Simulation summary

hydroxylated monoclinic ZrO2(-111), with 4.5 bridging OH per nm², reaction HfCl4 → HfCl3* + Cl*, 1.33 nm² cell by r2SCAN+rVV10 (remark: an unconfirmed saddle; the saddle may be that of another motion) => Bader charge of the reacting Zr atom at the transition state 2.60 e, Bader charge of the reacting O atom at the transition state -1.28 e, Bader charge of the reacting Hf atom at the transition state 2.56 e, Bader charge of the reacting Cl atom at the transition state -0.73 e